Computed values

| compound | symmetry | functional | bulk modulus [GPa] |
|---|---|---|---|
| LuSF | R-3m | r2SCAN | 91 |
| intermetallic Ca₃PbSn₂ | P4/mmm | r2SCAN | 42 |